Task: estimate the PET-OMat-S (machine-learned potential) result for Al6NP2As3 [P3m1, trigonal] (remark: without LO-TO splitting).
Answer: ω_max(Γ) 683 cm⁻¹

Task: estimate the DFT-HSE06 result for the barium silver phosphide Ba2AgP [R-3m, rhombohedral] (remark: without LO-TO splitting).
Answer: ω_max(Γ) 200 cm⁻¹

Task: estimate the PET-OMAD-S (machine-learned potential) result for TiTa2Mo3 intermetallic [P4/mmm, tetragonal] (remark: without LO-TO splitting).
Answer: ω_max(Γ) 267 cm⁻¹

Q: What does DFT-PBEsol give for Mo2SrSi2C [P4/mmm, tetragonal] (+1.2% shear strain between [100] and [001]) (remark: without LO-TO splitting)?
A: The ω_max(Γ) is 575 cm⁻¹.

Q: What does DFT-HSE06 give for chalcopyrite FeAgSe2 (remark: without LO-TO splitting)?
A: The ω_max(Γ) is 255 cm⁻¹.

Q: What does DFT-r2SCAN give for ZrKNO5 [C2/c, monoclinic] (remark: without LO-TO splitting)?
A: The ω_max(Γ) is 935 cm⁻¹.

Q: What does DFT-PBEsol give for Cs2Ga2BrCl5 [P1] (+2% biaxial strain in the (001) plane) (remark: without LO-TO splitting)?
A: The ω_max(Γ) is 355 cm⁻¹.

Q: What does MACE-MPA-0 (machine-learned potential) give for La3As2Sb [P-3m1] (remark: without LO-TO splitting)?
A: The ω_max(Γ) is 163 cm⁻¹.